Simulation summary

a Ga dangling bond (back-bonds to two As and one O) near Al<sub>2</sub>O<sub>3</sub> on In<sub>0.5</sub>Ga<sub>0.5</sub>As(001) with a cation-terminated surface (0.5 Å into the In0.5Ga0.5As from interface 1, the upper cation-terminated (001) face of In0.5Ga0.5As against Al2O3, total charge 0, reaction: among the atoms of Ga• + HCl, a step that breaks As-In, In-O, O-Al and Cl-H and forms In-O, In-Cl, Ga-H and Al-O) was studied in LC-ωPBE + transition-state theory with a kT/h prefactor (remark: one path at one site in one model; a more direct path may be much lower; not checked against measurements), where its common logarithm of the zero-point-corrected back-reaction rate in s⁻¹ at 125 °C equals -2.7 and its common logarithm of the zero-point-corrected back-reaction rate in s⁻¹ at 400 °C equals 3.9.

a Ge dangling bond (backed by two Ge and one O) near the interface of SiO2 on Ge(001) (0.6 Å into the Ge from interface 1, total charge 0, reaction: Ge• + HCl → Ge-Cl + H) was studied in HISS + transition-state theory with a kT/h prefactor (remark: one path at one site in one model; a route with other bond changes is lower; the released atom ends up bonded, not free; an end point may not be fully relaxed; may include a change elsewhere in the stack; more than one step, with one saddle converged; not checked against measurements), where its common logarithm of the zero-point-corrected back-reaction rate in s⁻¹ at 125 °C equals 2.3 and its common logarithm of the zero-point-corrected back-reaction rate in s⁻¹ at 400 °C equals 6.8.

Within r²SCAN + transition-state theory with a kT/h prefactor, Si DB with Si_2O backbonding near the HfSiO<sub>4</sub>/Si(001) interface (0.6 Å into the Si from interface 2, the lower (001) face of Si against HfSiO4, total charge +1, reaction: Si-H → bare Si + H in a nearby bond) (remark: one path at one site in one model; the products have a lower arrangement; the same calculation in HSE06 missed its lab check) is found to have a common logarithm of the zero-point-corrected back-reaction rate in s⁻¹ at 125 °C of 7.9 and a common logarithm of the zero-point-corrected back-reaction rate in s⁻¹ at 400 °C of 10.2.

Within HSE06 + transition-state theory with a kT/h prefactor, a vacant oxygen site near the boundary between (11-20)-oriented ZnO and its amorphous Al<sub>2</sub>O<sub>3</sub> overlayer (2.1 Å into the amorphous Al2O3 from interface 1, total charge +2, reaction: H in the O vacancy + H on a nearby anion → the vacancy + H2) (remark: one path at one site in one model; only one step of a longer route, starting from an intermediate; not checked against measurements) is found to have a common logarithm of the zero-point-corrected back-reaction rate in s⁻¹ at 125 °C of 8.6 and a common logarithm of the zero-point-corrected back-reaction rate in s⁻¹ at 400 °C of 10.6.

Within RPBE + transition-state theory with a kT/h prefactor, a Si dangling bond (backed by two Si and one Ge, a centre of the Pb family) near the interface of SiO2 on Si0.5Ge0.5(001) strained to Si (0.9 Å into the Si0.5Ge0.5 from interface 1, total charge 0, reaction: Si-H → bare Si + H in a nearby bond) (remark: one path at one site in one model; more than one step, with one saddle converged; the products have a lower arrangement; the same calculation in HSE06 missed its lab check) is found to have a common logarithm of the zero-point-corrected back-reaction rate in s⁻¹ at 125 °C of 7.1 and a common logarithm of the zero-point-corrected back-reaction rate in s⁻¹ at 400 °C of 9.7.

Within LC-ωPBE + transition-state theory with a kT/h prefactor, a dangling bond of O3≡Si• type near the Si(110)/SiO<sub>2</sub> interface (4.3 Å into the amorphous SiO2 from interface 2, total charge 0, reaction: Si• + NH3 → Si-NH2 + H) (remark: one path at one site in one model; the bonds that change differ from those named; an end point may not be fully relaxed; not checked against measurements) is found to have a common logarithm of the zero-point-corrected back-reaction rate in s⁻¹ at 125 °C of 6.3 and a common logarithm of the zero-point-corrected back-reaction rate in s⁻¹ at 400 °C of 9.2.

Within HISS + transition-state theory with a kT/h prefactor, a Ga dangling bond (backed by three As) near the interface of HfO2 on GaAs(110) (1.0 Å into the GaAs from interface 1, the upper (110) face of GaAs against HfO2, total charge 0, reaction: Ga• + H2O → Ga-OH + H) (remark: one path at one site in one model; the released atom ends up bonded, not free; may include a change elsewhere in the stack; not checked against measurements) is found to have a common logarithm of the zero-point-corrected back-reaction rate in s⁻¹ at 125 °C of -2.5 and a common logarithm of the zero-point-corrected back-reaction rate in s⁻¹ at 400 °C of 4.0.

V_O near the nitrided SiO<sub>2</sub>/polar-face 4H-SiC interface (0.6 Å into the amorphous SiO2 from interface 2, the C face, (000-1), of 4H-SiC against nitrided SiO2, total charge 0, reaction: Si-C + H2O → Si-OH + H-C) was studied in r²SCAN + transition-state theory with a kT/h prefactor (remark: one path at one site in one model; an end point may not be fully relaxed; may include a change elsewhere in the stack; not checked against measurements), where its common logarithm of the zero-point-corrected back-reaction rate in s⁻¹ at 125 °C equals -12.0 and its common logarithm of the zero-point-corrected back-reaction rate in s⁻¹ at 400 °C equals -1.6.

Within HISS + transition-state theory with a kT/h prefactor, V_O near the Al<sub>2</sub>SiO<sub>5</sub>/GaN(0001) interface (0.8 Å into the amorphous Al2SiO5 from interface 1, the Ga face, (0001), of GaN against Al2SiO5, total charge +2, reaction: H in the O vacancy + H on a nearby anion → the vacancy + H2) (remark: one path at one site in one model; not checked against measurements) is found to have a common logarithm of the zero-point-corrected back-reaction rate in s⁻¹ at 125 °C of 6.5 and a common logarithm of the zero-point-corrected back-reaction rate in s⁻¹ at 400 °C of 9.3.

an O3≡Si• dangling bond near the SiO<sub>2</sub>/Si<sub>0.75</sub>Ge<sub>0.25</sub>(001) interface, with the Si<sub>0.75</sub>Ge<sub>0.25</sub> pseudomorphically strained to Si (3.6 Å into the amorphous SiO2 from interface 2, total charge 0, reaction: Si• + H2O → Si-OH + H) was studied in RPBE + transition-state theory with a kT/h prefactor (remark: one path at one site in one model; the bonds that change differ from those named; the released atom ends up bonded, not free; more than one step, with one saddle converged; not checked against measurements), where its common logarithm of the zero-point-corrected back-reaction rate in s⁻¹ at 125 °C equals -6.4 and its common logarithm of the zero-point-corrected back-reaction rate in s⁻¹ at 400 °C equals 1.7.

Within RPBE + transition-state theory with a kT/h prefactor, a Ga dangling bond (backed by two Sb and one O) near the interface of Al2O3 on Ga-terminated GaSb(001) (0.2 Å into the GaSb from interface 1, the upper cation-terminated (001) face of GaSb against Al2O3, total charge 0, reaction: Ga• + H2O → Ga-OH + H) (remark: one path at one site in one model; more than one step, with one saddle converged; the released atom ends up bonded, not free; the products have a lower arrangement; not checked against measurements) is found to have a common logarithm of the zero-point-corrected back-reaction rate in s⁻¹ at 125 °C of 6.1 and a common logarithm of the zero-point-corrected back-reaction rate in s⁻¹ at 400 °C of 9.1.

a Ge dangling bond (backed by two Ge and one O) near the interface of HfO2 on Ge(001) (0.4 Å into the Ge from interface 2, the lower (001) face of Ge against HfO2, total charge 0, reaction: among the atoms of Ge-H + HF, a step that breaks Ge-H, O-Hf, Hf-O, O-H and Hf-F and forms Ge-F, Hf-O and H-H) was studied in HISS + transition-state theory with a kT/h prefactor (remark: one path at one site in one model; a more direct path may be much lower; an end point may not be fully relaxed; may include a change elsewhere in the stack; more than one step, with one saddle converged; not checked against measurements), where its common logarithm of the zero-point-corrected back-reaction rate in s⁻¹ at 125 °C equals 9.1 and its common logarithm of the zero-point-corrected back-reaction rate in s⁻¹ at 400 °C equals 10.9.